Calculations on the gas-phase ion-pair formation e⁻ + TiCpBr2 → TiCpBr⁺ + Br⁻ + e⁻ with CCSD(T)//ωB97X-D3(BJ) (remark: not checked against measurements; some of this molecule's thresholds have a large triples correction) yield a thermochemical threshold energy at 0 K of 7.41 eV.
Calculations on the gas-phase dissociative ionization e⁻ + BMe2(CH2SiMe3) → BMe2 + CH2SiMe3⁺ (rearranged) + 2 e⁻ with B2GP-PLYP-D3(BJ)//ωB97X-D3(BJ) (remark: not checked against measurements) yield a thermochemical threshold energy at 0 K of 10.89 eV.
Calculations on the gas-phase ion-pair formation e⁻ + InCl(NEt2) → In(NEt2)⁺ + Cl⁻ + e⁻ with CCSD(T)//ωB97X-D3(BJ) (remark: not checked against measurements) yield a thermochemical threshold energy at 0 K of 5.65 eV.
With B2GP-PLYP-D3(BJ)//ωB97X-D3(BJ), we obtain for the gas-phase dissociative ionization e⁻ + CrCpF → CrCp + F⁺ + 2 e⁻ (remark: not checked against measurements) a thermochemical threshold energy at 0 K of 22.97 eV.
Calculations on the gas-phase dissociative ionization e⁻ + VEt3(OH) → VEt2(OH)⁺ (rearranged) + C2H5 + 2 e⁻ with r²SCAN-D4//ωB97X-D3(BJ) (remark: not checked against measurements) yield a thermochemical threshold energy at 0 K of 8.26 eV.
Calculations on the gas-phase dissociative ionization e⁻ + BMe2Ph → BMePh + CH3⁺ + 2 e⁻ with ωB97M-V//ωB97X-D3(BJ) (remark: not checked against measurements) yield a thermochemical threshold energy at 0 K of 14.24 eV.
Calculations on the gas-phase dissociative electron attachment e⁻ + Zr(NMe2)3(SMe) → Zr(NMe2)2(SMe) + NMe2⁻ with B2GP-PLYP-D3(BJ)//ωB97X-D3(BJ) (remark: not checked against measurements) yield a thermochemical threshold energy at 0 K of 3.51 eV.
With r²SCAN-D4//ωB97X-D3(BJ), we obtain for the gas-phase dissociative ionization e⁻ + Zr(SiMe3)(OMe)3 → Zr(SiMe3)(OMe)2 + OCH3⁺ (rearranged) + 2 e⁻ (remark: not checked against measurements) a thermochemical threshold energy at 0 K of 12.43 eV.
With ωB97M-V//ωB97X-D3(BJ), we obtain for the EI fragmentation Mn(CF3)(CO)5 + e⁻ → [CF3]⁺ + Mn(CO)5 + 2e⁻ (gas phase) (remark: not checked against measurements) a thermochemical threshold energy at 0 K of 11.59 eV.
Calculations on the gas-phase dissociative ionization e⁻ + ZnEt(NMe2) → ZnEt + NMe2⁺ (rearranged) + 2 e⁻ with PBE0-D3(BJ)//ωB97X-D3(BJ) (remark: not checked against measurements) yield a thermochemical threshold energy at 0 K of 8.63 eV.
Calculations on the gas-phase dissociative ionization e⁻ + Ti(OMe)4(SMe2) → Ti(OMe)4 + Me2S⁺ + 2 e⁻ with r²SCAN-D4//ωB97X-D3(BJ) (remark: not checked against measurements) yield a thermochemical threshold energy at 0 K of 8.71 eV.
Calculations on the gas-phase dissociative ionization e⁻ + FeCp2 → FeCp + Cp⁺ + 2 e⁻ with CCSD(T)//ωB97X-D3(BJ) (remark: not checked against measurements; a large triples correction; a ground state's spin is unsure) yield a thermochemical threshold energy at 0 K of 13.36 eV.
With PBE0-D3(BJ)//ωB97X-D3(BJ), we obtain for the gas-phase electron-impact dissociative ionization e + SeCl(NiPr2) → Se(NiPr2)⁺ + Cl + 2e (remark: not checked against measurements) a thermochemical threshold energy at 0 K of 9.89 eV.
With CCSD(T)//ωB97X-D3(BJ), we obtain for the gas-phase dissociative ionization e⁻ + YCl2(OtBu) → YCl(OtBu)⁺ + Cl + 2 e⁻ (remark: not checked against measurements) a thermochemical threshold energy at 0 K of 11.20 eV.
With B2GP-PLYP-D3(BJ)//ωB97X-D3(BJ), we obtain for the gas-phase dissociative electron attachment e⁻ + W(O)Et4 → WEt4⁻ (rearranged) + O (remark: not checked against measurements) a thermochemical threshold energy at 0 K of 6.69 eV.
Calculations on the gas-phase dissociative ionization e⁻ + Fe(iPr-amd)2 → Fe(iPr-amd) + iPr-amd⁺ (rearranged) + 2 e⁻ (iPr-amd: N,N'-diisopropylacetamidinato) with ωB97M-V//ωB97X-D3(BJ) (remark: not checked against measurements; a ground state's spin is unsure) yield a thermochemical threshold energy at 0 K of 9.96 eV.
Calculations on the gas-phase dissociative electron attachment e⁻ + GaCl2(iPr-amd) → GaCl(iPr-amd)⁻ + Cl (iPr-amd: N,N'-diisopropylacetamidinato) with ωB97M-V//ωB97X-D3(BJ) (remark: not checked against measurements) yield a thermochemical threshold energy at 0 K of 2.67 eV.
Calculations on the gas-phase ion-pair formation e⁻ + MeSH → SMe⁺ (rearranged) + H⁻ + e⁻ (parent molecule: methanethiol) with B2GP-PLYP-D3(BJ)//ωB97X-D3(BJ) (remark: not checked against measurements) yield a thermochemical threshold energy at 0 K of 10.95 eV.
Calculations on the gas-phase dissociative ionization e⁻ + Hf(NMe2)(OH)3 → Hf(OH)3 + NMe2⁺ (rearranged) + 2 e⁻ with PBE0-D3(BJ)//ωB97X-D3(BJ) (remark: not checked against measurements) yield a thermochemical threshold energy at 0 K of 9.70 eV.
With B2GP-PLYP-D3(BJ)//ωB97X-D3(BJ), we obtain for the gas-phase dissociative electron attachment e⁻ + MgCp2(OH2) → MgCp(OH2) + Cp⁻ (remark: not checked against measurements) a thermochemical threshold energy at 0 K of 1.58 eV.
Calculations on fragmentation of the vapor-phase tetrahydrofuran complex WOCl4(C4H8O) on electron capture into Cl⁻ and WOCl3(C4H8O) (thf: tetrahydrofuran) with r²SCAN-D4//ωB97X-D3(BJ) (remark: not checked against measurements) yield a thermochemical threshold energy at 0 K of -0.75 eV.
With ωB97M-V//ωB97X-D3(BJ), we obtain for the gas-phase dissociative ionization e⁻ + Cr(CO)4(SMe2) → Cr(CO)4⁺ + Me2S + 2 e⁻ (remark: not checked against measurements; far from the other functionals; a ground state's spin is unsure) a thermochemical threshold energy at 0 K of 7.66 eV.
Calculations on the TaCl5⁻ + NH3⁺ ion-pair channel of gas-phase TaCl5(NH3) under electron impact with CCSD(T)//ωB97X-D3(BJ) (remark: not checked against measurements) yield a thermochemical threshold energy at 0 K of 8.76 eV.
Calculations on the gas-phase dissociative electron attachment e⁻ + Mo(EtCp)H2 → MoH2⁻ + EtCp with CCSD(T)//ωB97X-D3(BJ) (remark: not checked against measurements) yield a thermochemical threshold energy at 0 K of 2.55 eV.